Computed values

Substitutional Pd (PdC) in cubic diamond (C) was studied in DFT-r2SCAN, where its distance from the Pd atom to its nearest neighbour, C (charge -2) equals 1.85 Å and its displacement of the Pd atom from the lattice site (charge -2) equals 0.13 Å.